compound; case; functional; remark; result
(101) surface of α-cristobalite SiO2 with 4.9 Q³ silanols/nm²; "band of the C-C stretch of CH bonded to two C and Hf (the lower in wavenumber of 2 such; one mode per cell) at the reacting site after the step O-Hf(C5H5)(NMe2)(OH)* + H2O → O-Hf(C5H5)(OH)2* + HNMe2 (earlier: HfCp(NMe2)3 binds at O-H and loses NMe2 as HNMe2, then H2O replaces the grafted group's NMe2 with OH, releasing HNMe2), 1.6 nm² cell"; r2SCAN+rVV10; "such values missed their lab check in r2SCAN+rVV10; the product may have lower forms"; "harmonic vibrational wavenumber ν̃ 1145 cm⁻¹; harmonic frequency of the deuterated isotopologue (D replacing H) 1086 cm⁻¹"
m-HfO2; Mg–vacancy complex (Mg_Hf–V_O), on the O site with 3 Hf neighbours at a mean 2.08 Å, net spin 1 μB at charge -1 and 0 μB at charge -2, in a metastable form at charge -2; r2SCAN + one-dimensional multiphonon theory with HSE06 coupling; such values missed their lab check badly, and real capture can be far faster; direct multiphonon-emission cross section for conduction-band electron capture at 300 K, q = -1 4.3e-19 cm²